Calculated properties

cadmium monosulfide (CdS) in No. 187 by MACE-MPA-0 (machine-learned potential) (remark: doubtful: it includes the strain energy of another functional's geometry) → total energy per atom referenced to the zinc-blende (B3) structure 278.5 meV per atom